Simulation summary

D019 Al3Y(0001) with one adsorbed N atom per cell, 137 Å² surface cell
functional: r²SCAN
d(Al–N), mean over bonds between added atoms and substrate: 1.81 angstrom
d(Y–N), mean over bonds between added atoms and substrate: 2.20 angstrom